When an ordered monolayer of the carboxylic acid C3H6O2 (R-COOH → RCOO* + ½ H2, R = ethyl) on (0001) face of bare cobalt (packing density 3.81 molecules/nm², 1 per supercell) is calculated with BEEF-vdW on rev-vdW-DF2 geometries (remark: this kind of calculation missed its lab check; such changes were mostly too negative), the change in work function on coating is -1.26 eV.

We ran RPBE on the Cu adatom on Al/Cu-terminated C2/m CuAl(20-1) (top atoms shifted to the lowest form found in the cut's own cell, cell with β = 125°) (remark: the same calculation in r2SCAN missed its lab check on pure metals' adatoms; this form of the face wouldn't be stable in equilibrium) and found that its migration barrier (along [0-10]) is 0.47 eV, its activation energy of diffusion, formation plus migration (along [0-10], stoichiometric crystal at 300 °C) is 0.98 eV, its migration barrier (across [0-10]) is 1.08 eV and its activation energy of diffusion, formation plus migration (across [0-10], stoichiometric crystal at 300 °C) is 1.59 eV.

When the reaction CH3COOH + Hf(OH)3(OHf(OH)3) → Hf(OH)3(OC(O)(CH3)) + Hf(OH)4 in aqueous solution (1 M in pure H2O, no dissociation, no explicit solvent waters) is calculated with DLPNO-CCSD(T)/CBS//B3LYP-D4 plus ωB97M-V/SMD solvation (remark: checked against only a few measurements), the Gibbs energy of reaction at 25 °C is 13.1 kJ/mol.

We ran PBE0-D3(BJ) on gaseous AlI and found that its dipole moment is 1.82 D, its HOMO energy is -6.76 eV, its theoretical HOMO-LUMO gap is 4.81 eV, its zero-point energy is 1.9 kJ/mol and its standard entropy at 298 K is 248 J/(mol K).

We ran r2SCAN ΔSCF on r2SCAN+rVV10 geometries on an Al atom (in C4H10AlO; bonded to O and C, and to 2 F of the surface) of reacted AlMe2(OiPr) (split into C4H10AlFO (with F from the slab, on F) and CH3 (on Si)) on β-Si3N4(0001) with 6.0 F and 6.0 NH per nm² (coverage 0.67 per nm²) (remark: not checked against measurements; other products may be lower) and found that its core-level Al 2p3/2 binding-energy shift (relative to Al bonded to O and 2 C in gaseous AlMe2(OiPr)) is -0.06 eV, its initial-state part of the Al 2p3/2 shift (relative to Al bonded to O and 2 C in gaseous AlMe2(OiPr)) is 0.50 eV and its final-state (screening) part of the Al 2p3/2 shift (relative to Al bonded to O and 2 C in gaseous AlMe2(OiPr)) is -0.56 eV.

We ran PBEsol + Boltzmann transport with a constant mean free path on WC-type NbN (#187) (after r2SCAN structural relaxation) (remark: the same calculation in r2SCAN missed its lab check) and found that its ordinary weak-field Hall coefficient at 295 K (negative if electron-like) (field along a) is 31.3 ×10⁻¹⁰ m³/C, its ordinary weak-field Hall coefficient at 295 K (negative if electron-like) (field along c) is 18.0 ×10⁻¹⁰ m³/C and its ordinary weak-field Hall coefficient at 295 K (negative if electron-like) (averaged over directions) is 26.9 ×10⁻¹⁰ m³/C.

When the 8 O atoms (those within 4 Å of the defect) at an O vacancy (charge 0; the missing O was bonded to 2 Ga and 1 Zn; nearest metals Ga at 1.6 Å, Ga at 1.7 Å, Zn at 2.6 Å, Ga at 3.3 Å and Zn at 3.5 Å) in a-InGaZnO4 (low density, 5.24 g/cc) is calculated with DFT (r2SCAN) (remark: not checked against measurements; a learned potential made the glass), the mean initial-state O 1s binding-energy shift (relative to the same atoms without the defect) is 0.04 eV.

When layered hexagonal ZnO co-doped with 4.17 cat% Li and 4.17 cat% Ga, held flat (stress-free, Zn44Li2Ga2O48 SQS supercell, one configuration) is calculated with DFT (r2SCAN) (remark: not checked against measurements), the lattice constant a is 3.412 Å and the lattice constant c is 4.456 Å.

We ran DFT (r2SCAN) on an O atom (bonded to 2 Ga and 1 Zn; 3.25 Å from the defect) at interstitial H (charge +1; as a hydroxyl; nearest metals In at 2.6 Å, In at 2.6 Å, In at 3.0 Å, Ga at 3.2 Å and In at 3.8 Å) in amorphous In-Ga-Zn-O (In:Ga:Zn = 3:1:1) (remark: such values missed their lab check; a learned potential made the glass) and found that its quadrupole coupling C_Q of ¹⁷O is 3.41 MHz and its field-gradient asymmetry η is 0.87.

When the gas-phase dissociative electron attachment e⁻ + SiH2(NEt2) → SiH2⁻ + NEt2 is calculated with CCSD(T)//ωB97X-D3(BJ) (remark: not checked against measurements), the thermochemical threshold energy at 0 K is 1.86 eV.

We ran r2SCAN+rVV10//rev-vdW-DF2 on the reaction SiHF* → SiF* + H* on Mo(111) (remark: not checked against measurements) and found that its reaction energy (each species adsorbed separately) is -0.28 eV.

When an N atom (in C6H15HfN2; bonded to 2 C and Hf) of the adsorbed product of the step O-Hf(NEtMe)3* → O-Hf(NEtMe)(NMeCHMe)* + HNEtMe (earlier: Hf(NEtMe)4 binds at O-H and loses NEtMe as HNEtMe) on α-cristobalite SiO2 (101) with silanol number αOH = 4.9 nm⁻² (single silanols) (adsorbed at an areal density of 0.61/nm²) is calculated with HSE06 ΔSCF on r2SCAN+rVV10 geometries (remark: not checked against measurements; the product may have lower forms), the core-level N 1s binding-energy shift (relative to N bonded to 2 C and Hf in gaseous Hf(NEtMe)4) is -0.27 eV.

We ran PBE0-D3(BJ)/SMD//B3LYP-D4 on the Ge–Si bond-breaking step for Ge(OSiH3)2(SiH3)-SiH3 + HF2⁻ in aqueous solution (cluster model of the SiGe underlying the native oxide) (3 additional explicit water molecules, 1 M etchant, associative mechanism) (remark: this method missed its lab check; no saddle was found, so a constrained structure stands in for it) and found that its Gibbs energy of the first transition state relative to the separated reactants (Ge-F forms, 25 °C) is 44.7 kJ/mol, its Gibbs energy of the second transition state relative to the separated reactants (Ge-Si breaks, 25 °C) is 147.4 kJ/mol and its Gibbs energy of the third transition state relative to the separated reactants (Ge-F forms and 2 H transfers, 25 °C) is 148.0 kJ/mol.

When randomly placed Nb vacancies in NbSi2 (P6222) (3.2 per 100 lattice sites, or 10% of the Nb sites) is calculated with DFT (PBEsol), the shortest distance from Nb to the nearest Nb is 3.17 Å, the shortest distance from Nb to the nearest Si is 2.56 Å and the shortest distance from Si to the nearest Si is 2.45 Å.

When HBr-adsorbed Si(100) (θ = 6.8 HBr/nm², clean starting surface: p(2×2), buckled dimers) (1.18 nm² supercell) is calculated with r2SCAN+rVV10 (remark: a rebuilt layer, which a real surface needn't reach), the number of broken back bonds in the cell is 4.

We ran optB88-vdW//rev-vdW-DF2 on the reaction Ru(C6H6)* + O* → Ru* + cyclo[CH(O)CHCHCHCHCH]* on Ru(10-11) (remark: this method puts whole depositions too far uphill) and found that its reaction energy (each species adsorbed separately) is 0.69 eV.

We ran r2SCAN+rVV10 on one Cs atom on free-standing monolayer 1H-MoS2 with one S vacancy in the upper face (where it lands from above) (remark: this method missed its lab check) and found that its height above the sheet's mid-plane is 3.68 Å.

We ran PBE0-D3(BJ)//ωB97X-D3(BJ) on the process SiH3(OAc)(g) + e⁻ → SiH3(g) + OAc⁺(g, rearranged) + 2e⁻ (remark: not checked against measurements) and found that its thermochemical threshold energy at 0 K is 12.44 eV.

We ran DFT (r2SCAN) on tetragonal (P42/nmc) HfO2 with Lu on 3.12% of the cation sites and Nb on 3.12% of the cation sites (stress-free, one quasi-random Hf30LuNbO64 cell) (remark: not checked against measurements) and found that its shortest edge of the pseudocubic cell is 5.062 Å, its middle edge of the pseudocubic cell is 5.066 Å and its longest edge of the pseudocubic cell is 5.209 Å.

We ran r2SCAN+rVV10 on polar orthorhombic HfO2 (space group 29) with a cation-site Ce fraction of 6.25% (ε_biax = 0%, (111) film, one Hf30Ce2O64 SQS, monodomain, axes: 1 long, 3 along P (P = 0 in fluorite)) (remark: not checked against measurements) and found that its elastic constant C11 is 393 GPa, its elastic constant C22 is 408 GPa, its elastic constant C33 is 397 GPa, its elastic constant C23 is 136 GPa, its elastic constant C13 is 120 GPa and its elastic constant C12 is 156 GPa.

When polar orthorhombic HfO2 (space group 29) with a cation-site Zr fraction of 25% (stress-free, Hf24Zr8O64 SQS supercell, one configuration) is calculated with DFT (r2SCAN) (remark: not checked against measurements), the mean optical permittivity is 4.79.

When the gas-phase dissociative electron attachment e⁻ + SnH2(OMe)2 → SnH(OMe)2⁻ + H is calculated with B2GP-PLYP-D3(BJ)//ωB97X-D3(BJ) (remark: not checked against measurements), the thermochemical threshold energy at 0 K is 0.44 eV.

When an O atom (bonded to 2 In and 2 Zn; 1.49 Å from the defect) at interstitial H (charge +1; as a hydroxyl; nearest metals Zn at 2.4 Å, Zn at 2.6 Å, Zn at 2.6 Å, Zn at 2.6 Å and Zn at 2.7 Å) in indium zinc oxide (amorphous, 1 In per 2 Zn) is calculated with LAK on r2SCAN geometries (remark: such values missed their lab check; a learned potential made the glass; the structure isn't a minimum in HSE06), the quadrupole coupling C_Q of ¹⁷O is 4.05 MHz.

When B2 HfRh (after r2SCAN structural relaxation) is calculated with r2SCAN + Boltzmann transport with a constant relaxation time (remark: this method missed its lab check on Hall coefficients for a constant mean free path; the lattice has imaginary phonons at 295 K in one or more functionals), the ordinary weak-field Hall coefficient at 295 K (negative if electron-like) is -0.654 ×10⁻¹⁰ m³/C.

We ran DFT (PBEsol) on the Al vacancy on Al/Ti-terminated L10 TiAl(101) (unreconstructed surface) (remark: not checked against measurements; its lowest form is Ti vacancy plus Ti on Al's site; may include the magnetism of the slab's underside; uses lower magnetic states in which it wasn't relaxed) and found that its effective formation energy (against the bulk, stoichiometric crystal at 300 °C) is 1.31 eV.

We ran ωB97M-V/SMD//B3LYP-D4 on Si–H bond oxidation in Si(OH)2F-H by aqueous H2O2 (1 M etchant, 3 extra explicit solvent waters, competing path to the lowest found, oxidation in multiple steps) (remark: this method missed its lab check) and found that its Gibbs energy barrier at 25 °C (largest rise from the reactants or any minimum reached first) is 106.2 kJ/mol.

We ran r2SCAN+rVV10 on antipolar orthorhombic Pbca ZrO2 with cation fractions of 6.25% yttrium and 6.25% niobium (film constrained in plane to the (001) net of the polar phase, biaxially strained by -2%, own lowest-energy orientation, alloy modeled by one Zr28Y2Nb2O64 SQS) and found that its effective coordination number of O is 3.4 and its mean bond length of O is 2.143 Å.

We ran HSE06 on r2SCAN geometries on an O atom (bonded to 3 In and 1 Ga; 3.62 Å from the defect) at interstitial H (charge -1; as a hydroxyl; nearest metals In at 2.6 Å, Zn at 2.7 Å, In at 2.7 Å, In at 2.7 Å and In at 2.8 Å) in amorphous In-Ga-Zn-O (In:Ga:Zn = 2:1:2) (remark: such values missed their lab check; a learned potential made the glass; it may ionize in a larger cell; metals trap two of the electrons, and in HSE06 such forms are almost never as stable as charge +1; includes a lasting rearrangement of the glass) and found that its quadrupole coupling C_Q of ¹⁷O is 5.08 MHz.

We ran B2GP-PLYP-D3(BJ)//ωB97X-D3(BJ) on the gas-phase dissociative electron attachment e⁻ + MoCl3(OtBu) → MoCl2(OtBu) + Cl⁻ (remark: not checked against measurements) and found that its thermochemical threshold energy at 0 K is -0.01 eV.

When Ti(NH3)Cp adsorbed on N/Ti-terminated TiN(100) is calculated with r2SCAN+rVV10//rev-vdW-DF2 (remark: the same calculation in rev-vdW-DF2 missed its lab check), the formation energy (against Ti(s), CH4(g), NH3(g) and H2(g)) is 4.62 eV.

When an O atom (bonded to 2 In and 1 Ga at 1.93 to 2.04 Å) in amorphous In-Ga-Zn-O (In:Ga:Zn = 1:2:1) (undefected host, quenched structure no. 3) is calculated with LAK on r2SCAN geometries (remark: such values missed their lab check; a learned potential made the glass; the sign means little, as η is near 1), the quadrupole coupling C_Q of ¹⁷O is 5.57 MHz.

We ran rev-vdW-DF2//r2SCAN+rVV10 on the reaction O-Sn(NMe2)3* + H2O → O-Sn(NMe2)2(OH)* + HNMe2 (co-reactant's ligand exchange; following O-H* + Sn(NMe2)4 → O-Sn(NMe2)3* + HNMe2; the grafted Sn is bonded to one O and one OH of the surface) on hydroxylated rutile SnO2(110), with 4.7 terminal OH and 4.7 bridging OH per nm² (1.29 nm² cell) (remark: not checked against measurements; includes a rearrangement after desorption; other bonds change too; sensitive to the slab's thickness) and found that its desorption energy of the gaseous product is -0.56 eV.